First-principles data

gaseous InMe2(NMe2) (name: (dimethylamido)dimethylindium) was studied in binary-encounter-Bethe (BEB) theory on G0W0 levels//ωB97X-D3(BJ) (remark: not checked against measurements), where its electron energy at the peak of the ionization cross section equals 72 eV.
Within binary-encounter-Bethe (BEB) theory on G0W0 levels//ωB97X-D3(BJ), gaseous GeMe2I (name: iododimethylgermanium) (remark: not checked against measurements) is found to have an electron energy at the peak of the ionization cross section of 59 eV.
Within binary-encounter-Bethe (BEB) theory on G0W0 levels//ωB97X-D3(BJ), gaseous SiHFI2 (name: fluorodiiodosilane) (remark: not checked against measurements) is found to have an electron energy at the peak of the ionization cross section of 61 eV.
Within binary-encounter-Bethe (BEB) theory on G0W0 levels//ωB97X-D3(BJ), gaseous ZnMeF (name: fluoro(methyl)zinc) (remark: not checked against measurements) is found to have an electron energy at the peak of the ionization cross section of 97 eV.
gaseous Se(OMe)2 (name: dimethoxoselenium) was studied in binary-encounter-Bethe (BEB) theory on G0W0 levels//ωB97X-D3(BJ) (remark: not checked against measurements), where its electron energy at the peak of the ionization cross section equals 76 eV.
gaseous SeH(NiPr2) (name: (diisopropylamido)hydridoselenium) was studied in binary-encounter-Bethe (BEB) theory on G0W0 levels//ωB97X-D3(BJ) (remark: not checked against measurements), where its electron energy at the peak of the ionization cross section equals 70 eV.
gaseous CHF2CHF (name: 1,2,2-trifluoroethyl radical) was studied in binary-encounter-Bethe (BEB) theory on G0W0 levels//ωB97X-D3(BJ) (remark: not checked against measurements), where its electron energy at the peak of the ionization cross section equals 106 eV.
gaseous Mg(iPr)2 (name: diisopropylmagnesium) was studied in binary-encounter-Bethe (BEB) theory on G0W0 levels//ωB97X-D3(BJ) (remark: not checked against measurements), where its electron energy at the peak of the ionization cross section equals 66 eV.